DFT results

formula; functional; remark; thermodynamic energy threshold E_thr at 0 K [eV]
gas-phase DEA channel MoO2(OH)2 + e⁻ → MoO2(OH)⁻ + OH; PBE0-D3(BJ)//ωB97X-D3(BJ); not checked against measurements; 2.78
gas-phase dissociative ionization e⁻ + PH2(OtBu) → PH(OtBu) + H⁺ + 2 e⁻; B2GP-PLYP-D3(BJ)//ωB97X-D3(BJ); not checked against measurements; 16.71